Calculations on the (010) surface of orthorhombic tantalum pentoxide (Cmmm, no. 65) (6.6 Å film) with GGA-PBE yield a CBM depth below vacuum of 3.66 eV. Experiment gives Ta2O5 (phase not stated) an electron affinity of 3.3 eV.
Calculations on a freestanding sheet of ordered Hf$_{0.75}$Zr$_{0.25}$Se$_2$ with revPBE yield a CBM depth below vacuum of 5.05 eV.
Calculations on a freestanding sheet of rhombohedral SSeW (R3m, no. 160) (1 layer) with r²SCAN (remark: doubtful) yield a CBM depth below vacuum of 4.04 eV.
Calculations on the (110) surface of rock-salt lead selenide (Fm-3m, no. 225) (13.2 Å film) with RPBE yield a CBM depth below vacuum of 3.57 eV. When PbSe (Fm-3m) is measured, the electron affinity is 4.2 eV.
Calculations on the (11-20) surface of rhombohedral CdHgSSe (R3m, no. 160) (8.5 Å film) with GGA-PBEsol yield a CBM depth below vacuum of 4.64 eV.
Calculations on the (001) surface of monoclinic NaSb (P2$_1$/c, no. 14) (16.7 Å film) with GGA-PBEsol yield a CBM depth below vacuum of 2.56 eV.
Calculations on a freestanding sheet of monoclinic BiGe$_2$Sb$_3$Te$_8$ (Pm, no. 6) (1 layer) with r²SCAN (remark: doubtful) yield a CBM depth below vacuum of 4.71 eV.
Calculations on the (100) surface of antiferrodistortive strontium titanate (5.5 Å film) with HSE yield a CBM depth below vacuum of 1.70 eV. In the lab, SrTiO3 (Pm-3m) shows an electron affinity of 3.9 eV.